{"formula": "surface reaction CH3CHCHC_ads → CH3CCHC_ads + H_ads on single-crystal Rh(111)", "xc": "rev-vdW-DF2", "remark": "this method missed its lab check", "activation barrier from the adsorbed reactant [eV]": 0.57}
{"formula": "H–acac bond cleavage in adsorbed Hacac to give acac* and H* on the (111) face of Ir", "case": "Hacac: acetylacetone (enol), acac: acetylacetonate", "xc": "rev-vdW-DF2", "remark": "this method missed its lab check", "activation barrier from the adsorbed reactant [eV]": 0.50, "energy of the transition state relative to the gas-phase reactant [eV]": -1.00}
{"formula": "the reaction SiF(CH3)2* → SiFCH3* + CH3* on Mo(110)", "xc": "r2SCAN+rVV10//rev-vdW-DF2", "remark": "the same calculation in rev-vdW-DF2 missed its lab check", "activation barrier from the adsorbed reactant [eV]": 0.52}
{"formula": "the reaction Ru(Me-amd)2(CO)* → Ru(Me-amd)2* + CO* on Ru(10-11)", "case": "Me-amd: N,N'-dimethylacetamidinate", "xc": "RPBE//rev-vdW-DF2", "activation barrier from the adsorbed reactant [eV]": 0.22}
{"formula": "*MoO(NH)Cl → *MoO(HCl)N on β-Mo2N(001) (Mo/N termination)", "xc": "rev-vdW-DF2", "remark": "this method missed its lab check", "activation barrier from the adsorbed reactant [eV]": 2.50}
{"formula": "H atom transfer from adsorbed SiH2I2 to the Si-terminated CoSi2(111) surface, leaving SiHI2*", "xc": "RPBE//rev-vdW-DF2", "remark": "the saddle is mainly another motion than the bond's breaking; the reactant is unbound in this method, so this means little", "activation barrier from the adsorbed reactant [eV]": 0.25}
{"formula": "CH2C(a) → CHC(a) + H(a) on CoAl(110)-Al/Co", "xc": "optB88-vdW//rev-vdW-DF2", "remark": "the same calculation in rev-vdW-DF2 missed its lab check", "activation barrier from the adsorbed reactant [eV]": 0.95}
{"formula": "Cl atom transfer from adsorbed RuCl(CO)3 to the Al-terminated RuAl(100) surface, leaving Ru(CO)3*", "xc": "optB88-vdW//rev-vdW-DF2", "remark": "the same calculation in rev-vdW-DF2 missed its lab check", "activation barrier from the adsorbed reactant [eV]": 0.09}
{"formula": "the reaction CH3CH2CH3* → CH3CH2CH2* + H* on Co(0001)", "xc": "RPBE//rev-vdW-DF2", "remark": "the reactant is unbound in this method, so this means little", "activation barrier from the adsorbed reactant [eV]": 1.21}
{"formula": "the reaction Ni(tmeda)Cl2* → Ni(CH3N(CH2)CH2CH2N(CH3)CH3)Cl2* + H* on Al/Ni-terminated NiAl(110) precovered with 6.1 Cl per nm²", "case": "1.64 nm² cell, tmeda: tetramethylethylenediamine", "xc": "optB88-vdW//rev-vdW-DF2", "remark": "the same calculation in rev-vdW-DF2 missed its lab check on clean surfaces' barriers; the search may have missed a lower arrangement of the layer; the barrier may be too low, as DFT didn't follow the whole path", "activation barrier from the adsorbed reactant [eV]": 1.36, "energy of the transition state less that on the clean surface, both relative to the gas [eV]": -0.39}
{"formula": "the reaction SiBrN(CH3)2* → N(CH3)2* + SiBr* on Si-terminated tetragonal WSi2(112)", "xc": "rev-vdW-DF2", "remark": "this method missed its lab check", "activation barrier from the adsorbed reactant [eV]": 0.10}
{"formula": "reaction HCl* → Cl* + H* on Ni/Si-terminated NiSi(010) (axes b < a < c)", "xc": "r2SCAN+rVV10//rev-vdW-DF2", "remark": "the same calculation in rev-vdW-DF2 missed its lab check", "activation barrier from the adsorbed reactant [eV]": 0.06, "energy of the transition state relative to the gas-phase reactant [eV]": -0.22}
{"formula": "dissociation of adsorbed CCHCHCHC to adsorbed CHCHCHC and C on the Al termination of γ-TiAl(110)", "xc": "optB88-vdW//rev-vdW-DF2", "remark": "the same calculation in rev-vdW-DF2 missed its lab check", "activation barrier from the adsorbed reactant [eV]": 1.56}
{"formula": "surface reaction SiH2Cl2_ads → SiH2Cl_ads + Cl_ads on single-crystal W(110)", "xc": "optB88-vdW//rev-vdW-DF2", "remark": "the same calculation in rev-vdW-DF2 missed its lab check; it probably has a faster way to split", "activation barrier from the adsorbed reactant [eV]": 0.04, "energy of the transition state relative to the gas-phase reactant [eV]": -2.53}
{"formula": "the reaction SiCl2F* → SiCl2* + F* on Si-terminated tetragonal MoSi2(112)", "xc": "rev-vdW-DF2", "remark": "this method missed its lab check; the saddle has no imaginary mode on a rigid slab", "activation barrier from the adsorbed reactant [eV]": 0.42}
{"formula": "dissociation of adsorbed cyclo[C(CH2CH3)(SiH2)CHCHCHCH] into adsorbed EtCp and SiH2 on the Ni-terminated δ-Ni2Si(100) surface (lattice parameters b < a < c)", "xc": "rev-vdW-DF2", "remark": "this method missed its lab check", "activation barrier from the adsorbed reactant [eV]": 1.03}